DFT results

We ran GGA-PBEsol on the (10-10) surface of Pd<sub>2</sub>Ag<sub>7</sub> [No. 162] (8.5-Å-thick slab) and found that its E<sub>surf</sub> is 1.41 J/m2.
We ran GGA-PBEsol on CdHg<sub>4</sub>SSe<sub>4</sub> [No. 119] and found that its formation energy from the elements is -0.27 eV per atom.
We ran HSE06 on a neutral interstitial H atom in La<sub>4</sub>AsTe<sub>7</sub> [No. 115] (periodic cell with 24 atoms) and found that its electronic DOS in a window of about ±0.4 eV centered on the Fermi energy is 0.194 states/eV per atom.
When a neutral Pd monovacancy in kotulskite (palladium monotelluride) [No. 194] (32-atom cell, Te-rich growth conditions) is calculated with optB88-vdW (remark: doubtful: it includes the strain energy of another functional's geometry), the energy of formation is -0.22 eV.
When Hf-site Zn in CdI2-type hafnium disulphide (1/9 substitution) is calculated with LDA (remark: doubtful: the moment doesn't fit the electron count, so bands are partly filled on this k-mesh), the total magnetic moment per cell is 0.562 μB and the largest atomic spin magnetic moment is 0.040 μB.
We ran r²SCAN on a neutral Al self-interstitial in Al<sub>7</sub>P<sub>5</sub>As<sub>2</sub> [No. 160] (periodic cell with 56 atoms) (remark: doubtful: the moment doesn't fit the electron count, so bands are partly filled on this k-mesh) and found that its total magnetic moment per cell is 0.736 μB and its largest atomic spin magnetic moment is 0.040 μB.
We ran vdW-DF3-opt1 on the (110) surface of AuCuSi [No. 216] (6.1-Å-thick slab) and found that its electronic DOS in a window of about ±0.2 eV centered on the Fermi energy is 0.412 states/eV per atom.
We ran OFR2 on Ti-site Nb (next to 12 Ti) in Ti<sub>4</sub>Zn [No. 139] (1/20 substitution) and found that its electronic DOS in a window of about ±0.4 eV centered on the Fermi energy is 1.206 states/eV per atom.
We ran HSE06 on the (110) surface of Co<sub>4</sub>PdNi [No. 38] (5.4-Å-thick slab) (remark: doubtful: the cells may be in different spin or electronic states, so their differences needn't come from the stated change) and found that its net magnetization is 1.56 μB/atom.
When a neutral Ni monovacancy (site 3 of 3) in PtNi<sub>5</sub>Al<sub>6</sub> [No. 123] (48-atom supercell, referenced to the pure elements) is calculated with r²SCAN, the energy of formation is 1.26 eV.
We ran MACE-MPA-0 (machine-learned potential) on a neutral Mg vacancy in BaMg4Ge3 [P4/mmm] (32-atom cell, from the pure elements) and found that its energy of formation is 1.07 eV.
We ran GGA-PBEsol on K<sub>9</sub>Ba<sub>9</sub>Sb<sub>8</sub>Te [No. 160] (close dopant pair) (remark: doubtful) and found that its energy of the pair relative to the two isolated defects is 0.139 eV.